Simulation summary

PBEsol+DMFT run on Ni1 Pd3 Sb6 Sn2 (R3̄, No. 148) finished: largest lasting moment of a d shell in the paramagnet = 0.000 μB, largest instantaneous moment of a d shell = 0.994 μB, mass enhancement of the quasiparticles = 1.018
r2SCAN run on Li1 Rb1 Te2 Zn1 (I4̄m2, No. 119), fixed KLiZnTe₂ cell finished: mean electron effective mass = 0.20 electron masses